Q: What does HSE06 on r2SCAN geometries give for an H atom (neighbours Ga at 1.68 Å (which has 4 O), In at 2.05 Å (5 O); nearest O at 2.49 and 2.50 Å) at an O vacancy holding two H (charge +1; as two H on metals; the missing O was bonded to 2 In, 1 Ga and 1 Zn; nearest metals Ga at 2.1 Å, In at 2.2 Å, Zn at 2.3 Å, In at 2.5 Å and Zn at 3.2 Å) in amorphous InGaZnO4 (remark: a learned potential made the glass; the structure isn't a minimum in HSE06; this form is never the stable one in HSE06)?
A: The spin-up minus spin-down s-electron count in the atomic PAW sphere is 0.001 electrons.

Q: What does DD-PBE0 on HSE06 geometries give for a single vacancy (VGe) in alpha-Ge (at the measured lattice, charge -1, spin 1/2, about Cs symmetry, nucleus: Ge with 4 Ge at 2.45 to 2.47 Å, 4.21 Å from the atom with the most spin) (remark: probably depends on the cell's size; sensitive to the k-mesh)?
A: The spin-up minus spin-down electron count in the atom's Voronoi cell is 0.030 electrons.

Task: estimate the r2SCAN result for H trapped at a vacancy of C in Mo2C [Pbcn] (H next to 6 Mo).
Answer: energy quantum of the softest of the three localised hydrogen vibrations with the host held fixed 96 meV, intermediate ħω of the three localized H modes in a rigid host lattice 114 meV and vibrational quantum hν of H in a rigid host (stiffest of three modes) 119 meV

Task: estimate the PBE0-D3(BJ)/SMD//B3LYP-D4 with 12 explicit outer waters result for the ligand exchange [Ni(H₂O)₆]²⁺ + C₅HF₆O₂⁻ ⇄ [Ni(C₅HF₆O₂)(H₂O)₄]⁺ + 2 H₂O in aqueous medium (ligand, in any protonation state: hexafluoroacetylacetonate) (remark: the same calculation in ωB97M-V/SMD missed its lab check; the method's mean absolute error on like measurements is 2.2 log units).
Answer: log10 of the association constant at 25 °C 8.6

Task: estimate the rev-vdW-DF2//r2SCAN+rVV10 result for the reaction HCl(g) → HCl(surface, split or whole) on initially bare amorphous Al₂O₃ surface at an adsorbed HCl coverage of 2.7 nm⁻² (surface area of 1.11 nm² per cell) (remark: not checked against measurements; a rebuilt layer, which a real surface needn't reach; one patch of a glass that a learned potential made).
Answer: mean differential reaction energy over the range from zero to this coverage -1.87 eV and mean energy change of the reaction on going from 0.9 nm⁻² to this coverage -1.60 eV

Q: What does ωB97M-V//r2SCAN+rVV10 with a CCSD(T) cluster correction give for the etch step (*Si)SiHF2 + HF(g) + H2O(g) → *SiH + H2O(g) + SiHF3(g) (HF breaking the last Si-Si back bond, with H2O as the proton's relay) on Si(111) covered by 1 ML H (one per top Si atom) (surface area of 1.15 nm² per cell) (remark: not checked against measurements)?
A: The E_coads of both molecules before reaction (negative if bound) is -0.77 eV, the energy of reaction between the separated reactants and the separated products is -1.46 eV, the energy of reaction from the isolated reactants to the adsorbed products, without desorption is -1.80 eV and the energy to desorb both gaseous products is 0.34 eV.

Task: estimate the RPBE//rev-vdW-DF2 result for a C6H8 (1,3-cyclohexadiene) adlayer on Ru(101̄5) (1.35 nm² cell, chd: 1,3-cyclohexadiene) (remark: not checked against measurements).
Answer: mean energy of adsorption per adsorbed species at 0.7 nm⁻² (more negative = stronger binding, zero = unbound) -1.60 eV, mean energy of adsorption per adsorbed species at 1.5 nm⁻² (more negative = stronger binding, zero = unbound) -1.40 eV and mean energy of adsorption per adsorbed species at 3.0 nm⁻² (more negative = stronger binding, zero = unbound) -0.68 eV

Task: estimate the HSE06 result for Ir substituting for Si (IrSi) in α-quartz SiO₂ [P3₂21] (charge +2, spin 1/2, about C2 symmetry, nucleus: Si with 4 O at 1.58 to 1.74 Å, 3.23 Å from the atom with the most spin, mean of 2 alike) (remark: the isotropic part lacks core polarization).
Answer: eigenvalue of A(²⁹Si) closest to zero 0.80 MHz, ²⁹Si principal hyperfine coupling constant (intermediate in magnitude) 2.03 MHz and largest-magnitude principal value of the ²⁹Si hyperfine tensor 2.16 MHz

Q: What does r2SCAN+rVV10 give for HCl adsorbed on hydroxylated monoclinic ZrO2(001), with 7.5 bridging OH per nm² (coverage 0.93 per nm², intact) (remark: at best metastable, as a reacted form is lower in r2SCAN+rVV10)?
A: The shortest bond length between an Cl atom of the adsorbate and an Zr atom of the surface is 3.15 Å, the shortest H-bond distance r(H···O), adsorbate Cl-H donor is 1.74 Å and the largest adsorption-induced change in Cl-H bond length is 0.055 Å.

Task: estimate the harmonic transition-state theory on optB88-vdW//rev-vdW-DF2 result for the MoOCl₃* + Al* → MoOCl₂* + AlCl* step on the (110) surface of Mo (remark: the same calculation in rev-vdW-DF2 missed its lab check on barriers; the saddle is mainly another motion than the bond's breaking; further bonds break past the saddle).
Answer: log10 of the forward reaction rate per site in s⁻¹ at unit coverages and 200 °C 8.0, log10 of the forward reaction rate per site in s⁻¹ at unit coverages and 300 °C 8.9, log10 of the forward reaction rate per site in s⁻¹ at unit coverages and 400 °C 9.5 and log10(k_rev/s⁻¹) at 300 °C, per site at unit coverages 7.1

Task: estimate the r2SCAN+rVV10 result for a loss peak (mostly the bend of OH bonded to two Hf) in the infrared difference spectrum (after less before, reacting groups only, field normal to the surface, 20 cm-1 line width) of the step O-H* + HfBr4 → O-HfBr3* + HBr on hydroxylated monoclinic HfO2(-111), with 2.3 terminal OH and 2.3 bridging OH per nm² (1.3 nm² cell) (remark: such values missed their lab check in r2SCAN+rVV10; the product may have lower forms).
Answer: vibrational frequency in the harmonic approximation 1080 cm^-1

Q: What does r2SCAN+rVV10 give for an anatase TiO₂ supercell of 8 formula units with 2 Ti replaced by Al and 1 O vacancy (lowest arrangement found, (101) film at +2% biaxial strain, space group P-1) (remark: not checked against measurements; for one orientation of the dopants)?
A: The O contribution to the valence band maximum is 0.95 and the Ti-projected weight of the conduction band edge is 0.97.

Task: estimate the transition-state theory on rev-vdW-DF2//r2SCAN+rVV10 result for the reaction [C3H4F3S]* + MoCl5 → Cl* + [C3H4F3S]MoCl4 at a full inhibitor layer of CF3C2H4SH (bound by CF3C2H4SH + NH2* → C3H4SF3* + NH3; 3.4 per nm²) on amorphous Si₃N₄ surface with 4.3 NH₂ nm⁻² and 4.3 NH nm⁻² (10 Pa gas pressure, 1.16 nm² cell) (remark: not checked against measurements; an unconfirmed saddle; its edge-sharing tetrahedra may be unusually reactive; one patch of a glass that a learned potential made; the separated products may be too high; the slab has a lower form; with estimated vibrations).
Answer: base-10 logarithm of the per-site net rate in s⁻¹ at 250 °C, assuming no competing reactions -10.5, base-10 logarithm of the per-site net rate in s⁻¹ at 400 °C, assuming no competing reactions -8.6 and base-10 logarithm of the per-site net rate in s⁻¹ at 550 °C, assuming no competing reactions -7.4

Q: What does r2SCAN give for an unsupported 1.21-nm-thick nanosheet with (110) faces, made of NiAl [Pm3̄m] (6 atomic layers thick, top surface covered by an ordered hydrogen overlayer at 8.6 atoms nm⁻²) (remark: not checked against measurements)?
A: The adsorption energy per H atom relative to ½ H₂ (negative = bound, no ZPE) is -0.40 eV.

Q: What does r2SCAN give for a CuInP₂S₆ single layer adopting the CuInP₂S₆-type lattice (strain: +2% biaxial, structure: nonpolar, lattice: as in the polar phase) (remark: not checked against measurements)?
A: The E_rel (reference: polar phase) is 370.36 meV per 10-atom cell.

Task: estimate the r2SCAN with spin–orbit coupling result for SrAg₂Ge₂ [I4/mmm] (crystal structure from r2SCAN).
Answer: resistivity–mean free path product for transport along a, constant-λ approximation 18.8 ×10⁻¹⁶ Ω m², resistivity–mean free path product for transport along c, constant-λ approximation 12.2 ×10⁻¹⁶ Ω m² and resistivity scaling figure of merit ρλ (constant-λ approximation, from orientation-averaged σ) 15.9 ×10⁻¹⁶ Ω m²

Q: What does r2SCAN+rVV10 give for scandium-doped bulk GaN in the graphite-like hexagonal phase (sheets held planar, 33.3% total doping on a cation basis, alternating doped and undoped sheets) (Ga₃₂Sc₁₆N₄₈ supercell, zero stress)?
A: The mean Bader net atomic charge on scandium is 1.91 e, the mean Bader net atomic charge on gallium is 1.66 e and the mean Bader net atomic charge on nitrogen is -1.74 e.

Q: What does ωB97M-V/C-PCM//B3LYP-D4 give for the reaction of aqueous OH⁻ with Si(SiH₃)₃-F (a cluster model of Si after halogen etching) that breaks the Si-F bond (no further explicit waters, etchant at 1 mol/L, associative path) (remark: this method missed its lab check; no saddle was found, so a constrained structure stands in for it; with so few waters the separated reactants lie too high, so the etchant seems too reactive)?
A: The Gibbs free energy of the first transition state (Si-O bond formation) relative to the separated reactants at 25 °C is 20.9 kJ mol⁻¹.

Task: estimate the r2SCAN+rVV10 result for trifluoroacetylacetone (enol) adsorbed on bare W(110) (coverage 0.88 × 10¹⁴ cm⁻², molecular state).
Answer: shortest bond length between an F atom of the adsorbate and an W atom of the surface 2.58 Å, shortest bond length between an C atom of the adsorbate and an W atom of the surface 2.18 Å, shortest bond length between an O atom of the adsorbate and an W atom of the surface 2.00 Å, largest adsorption-induced change in C-O bond length 0.161 Å, largest Δr(C–C) upon adsorption 0.120 Å and largest adsorption-induced change in C-F bond length 0.043 Å

Task: estimate the PBE0-D3(BJ)/SMD//B3LYP-D4 result for OH⁻-induced splitting of Ga(OH)₂(H₂O)-AsH₂ (GaAs model cluster) at its Ga–As bond under aqueous conditions (no further explicit waters, etchant at 1 mol/L, hydrolysis) (remark: this method missed its lab check; the change with temperature is unreliable; the metal has fewer neighbors than in many solids, so may react far more easily than its film; the metal may hold too few waters; with so few waters the separated reactants lie too high, so the etchant seems too reactive; ωB97M-V's barriers on metals are below measured ones).
Answer: log10 of the per-bond transition state theory rate in s⁻¹ at 80 °C in 1 M etchant -0.7

Task: estimate the r2SCAN result for O at the coincidence interface of Ru(0001) with β-Si₃N₄(0001) (one impurity atom per 1.58 nm², near-coincidence match of 25:3 surface cells, in-plane rotation 30°, misfit accommodated by straining Si₃N₄ 2.6% and 2.6%) (remark: this method missed its lab check; an idealized interface, with no sites tried inside the Si3N4; includes a transfer of charge that parted faces wouldn't have).
Answer: Rice-Wang change in cleavage work per impurity atom (negative when embrittling), impurity left on the Si₃N₄ side of the cleaved interface 1.43 eV and areal change in work of separation caused by the solute (negative if embrittling), solute on the Si₃N₄ fracture surface 0.14 J/m2

Q: What does harmonic transition-state theory on rev-vdW-DF2 give for the reaction Sc(CH3CH(CH2)CH3)Cp2* → ScCp2* + CH3CH(CH2)CH3* on Al/Sc-terminated Al3Sc(111) (remark: this method missed its lab check on barriers)?
A: The log10(k_rev/s⁻¹) at 300 °C, per site at unit coverages is 5.3.

Task: estimate the PBE0-D3(BJ)//ωB97X-D3(BJ) result for the gas-phase dissociative ionization e⁻ + V(O)Me3 → VMe3⁺ (rearranged) + O + 2 e⁻ (remark: not checked against measurements).
Answer: minimum energy thermochemically required for the reaction at 0 K 12.81 eV

Q: What does ωB97M(2) with measured sublimation enthalpies give for the reaction Rh(CH2CHCHCH2)Cp(g) + 9 O2(g) → Rh(s) + 9 CO2(g) + 11/2 H2(g) (remark: the same calculation in ωB97M-V missed its lab check)?
A: The ΔH_rxn(298 K) is -38.41 eV.

Task: estimate the RPBE//rev-vdW-DF2 result for SiI₃OCH(CH₃)₂ adsorbed on the (131) surface of C54-phase TiSi₂ with mixed Si/Ti termination (lattice parameters a < b < c) (remark: the same calculation in rev-vdW-DF2 missed its lab check; an adsorbate has partly split; some starts fell apart, so it may be short-lived).
Answer: chemisorption or physisorption energy (negative if bound) -0.89 eV and ΔEf (references: CH₄(g), H₂O(g), SiH₄(g), HI(g), H₂(g)) -0.72 eV

Task: estimate the r2SCAN result for an O atom (bonded to 2 Ga and 1 Zn; to 1 In, 1 Ga and 1 Zn without the defect; 1.57 Å from the defect) at an O vacancy (charge +2; the missing O was bonded to 1 In, 2 Ga and 1 Zn; nearest metals Ga at 2.1 Å, Ga at 2.2 Å, In at 2.7 Å, Ga at 3.0 Å and Zn at 3.1 Å) in amorphous In-Ga-Zn oxide (In:Ga:Zn = 2:1:1) (remark: such values missed their lab check; a learned potential made the glass; includes a lasting rearrangement of the glass).
Answer: ¹⁷O quadrupolar coupling constant C_Q -5.59 MHz and asymmetry ηQ of the quadrupole coupling tensor 0.47

Task: estimate the LAK on r2SCAN geometries result for an O atom (bonded to 1 In and 2 Ga; 3.44 Å from the defect) at interstitial H (charge +1; as a hydroxyl; nearest metals Ga at 2.5 Å, Zn at 2.7 Å, In at 2.8 Å, Ga at 3.4 Å and Ga at 3.4 Å) in a-InGaZnO (In:Ga:Zn = 1:3:2) (remark: such values missed their lab check; a learned potential made the glass).
Answer: ¹⁷O quadrupolar coupling constant C_Q 2.46 MHz

Q: What does transition-state theory on ωB97M-V//PBE0-D3(BJ) give for the gas-phase reaction Mo(MeCp)(CO)2(NO) + NH3 → Mo(NH2)(CO)2(NO) + MeCpH (remark: not checked against measurements; the saddle lies below the separated products; the barrier from the reactants' complex may be much higher)?
A: The log10(k_obs/s⁻¹) under pseudo-first-order conditions, 100 Pa co-reactant, 200 °C is -16.2, the log10(k_obs/s⁻¹) under pseudo-first-order conditions, 100 Pa co-reactant, 300 °C is -13.0 and the log10(k_obs/s⁻¹) under pseudo-first-order conditions, 100 Pa co-reactant, 400 °C is -10.7.

Task: estimate the r2SCAN result for NiSi [Pnma] (MnP-type structure, axes b < a < c, in shear on (010) along [001], other stresses relaxed) (remark: not well converged with the k-mesh, so an early peak may not be real).
Answer: shear component of the Cauchy stress at an imposed shear strain of 1.4% 1.68 GPa, shear component of the Cauchy stress at an imposed shear strain of 3.5% 4.17 GPa, shear component of the Cauchy stress at an imposed shear strain of 7% 7.96 GPa, shear component of the Cauchy stress at an imposed shear strain of 8.8% 9.17 GPa, shear component of the Cauchy stress at an imposed shear strain of 10.5% 9.79 GPa and shear component of the Cauchy stress at an imposed shear strain of 11.2% 9.80 GPa

Task: estimate the transition-state theory on RPBE//r2SCAN+rVV10 result for the reaction BH3(g) → BH2* + H* (dissociative adsorption) at the two atoms of one dimer (bare Ge and bare Ge) on clean Si(001)-2×1, with its top two layers of Ge (2.36 nm² cell) (remark: r2SCAN+rVV10 missed its lab check on barriers).
Answer: log10 of the rate coefficient in s⁻¹ for crossing the barrier out of the adsorbed state at 400 °C 11.7, log10 of the rate coefficient in s⁻¹ for crossing the barrier out of the adsorbed state at 600 °C 12.1, log10 of the rate coefficient in s⁻¹ for crossing the barrier out of the adsorbed state at 800 °C 12.3 and log10 of the rate coefficient in s⁻¹ for crossing the barrier out of the adsorbed state at 1000 °C 12.4

Task: estimate the r2SCAN result for O-vacancy defect near the interface of an amorphous HfO₂ film on amorphous In₂O₃ (6.5 Å from interface 1 on the amorphous In₂O₃ side, bonded to 4 In atoms, EF at the valence-band top of amorphous In₂O₃, relative to molecular O₂) (remark: one site in one model; not checked against measurements).
Answer: formation energy of the defect with charge q = 0 3.81 eV